Within r²SCAN+U, a random substitutional alloy of NiₓGe₁₋ₓO (x = 0.75) (No. 225) (remark: The cell didn't keep the structure that is given, since its atoms moved up to 1.4 Å from their sites and it was strained by 12%, so its values are those of a distorted form) is found to have a ΔH_mix of -14.7 meV atom⁻¹, a ΔH_mix/[x(1 − x)] of -0.157 eV per shared site, a ρ_calc of 5.99 g cm⁻³ and a departure of the cell volume from Vegard's law (positive if larger) of 10.4 %.
Within HSE06, the V_S–V_W center in 2H-WS₂ (No. 194) (remark: shallow levels aren't counted) is found to have a highest charge state in which the defect is stable of 0 e and a most negative thermodynamically stable charge state of -2 e.
The V_Bi defect in barium bismuth oxide BaBi₂O₆ (No. 162) was studied in HSE06, where its ε(3+/2+) − E_v equals 1.17 eV, its E_c − ε(3+/2+) equals 1.64 eV, its ε(2+/+) − E_v equals 1.27 eV, its E_c − ε(2+/+) equals 1.54 eV, its ε(+/0) − E_v equals 1.99 eV and its E_c − ε(+/0) equals 0.83 eV.
The Li_Sr defect in Ga₃Sr₃SbSi₂O₁₄ (No. 150) was studied in DD-RSH-CAM (remark: further charges may be stable), where its ε(0/−) − E_v equals 2.85 eV and its E_c − ε(0/−) equals 4.74 eV.
Within r2SCAN, a (0001) slab of magnesium indium gallium fluoride MgInGaF₆ (No. 149) (terminated by a half-occupied layer of In over 3 F) is found to have a direction-averaged surface stress (tensile positive) of 0.1 N/m.
Interstitial As in Ga4SbAs3 (P-43m) was studied in r²SCAN+rVV10 with HSE06 band edges, where its ε(0/−) − E_v equals 0.50 eV and its E_c − ε(0/−) equals 0.33 eV.
Within HSE06, the Hᵢ–Oᵢ center in monoclinic HfO₂ is found to have an ε(+/−) − E_v of 2.05 eV, an E_c − ε(+/−) of 3.64 eV, an ε(−/3−) − E_v of 4.65 eV and an E_c − ε(−/3−) of 1.03 eV.
Within HSE06, the Hᵢ defect in GeSb₄S₇ (No. 11) is found to have an ε(+/−) − E_v of 1.15 eV and an E_c − ε(+/−) of 0.47 eV.
A random substitutional alloy of LaTiₓSc₁₋ₓO₃ (x = 0.625) (No. 62) was studied in r²SCAN+U, where its mean nearest-neighbor Ti–O bond distance equals 2.06 Å and its mean nearest-neighbor Sc–O bond distance equals 2.09 Å.
Zr on Sc's site in pyrochlore Sc2Si2O7 (Fd-3m) was studied in r²SCAN with HSE06 band edges, where its unpaired-electron count n_unp at a net charge of +1 equals 0.00, its unpaired-electron count n_unp at a net charge of 0 equals 1 and its unpaired-electron count n_unp at a net charge of -1 equals 2.
The (10-10) surface of Sr6Pd2Au (P-31m) (ending in half a plane of Sr2Au over Sr2Pd) was studied in r2SCAN, where its specific surface energy equals 0.60 J m-2.
Interstitial Na in 3C-SiC (F-43m) was studied in r²SCAN with HSE06 band edges, where its E_c − ε(+/0) equals 0.04 eV.